DFT results

Zn-for-Al substitution at the (211) twin boundary in θ-CuAl2 (1.36 solute atoms/nm²) was studied in RPBE (remark: not checked against measurements; may include another fault beside the boundary), where its E_seg at the most stable site vs. the same site type in bulk CuAl2 (negative if bound) equals -0.19 eV.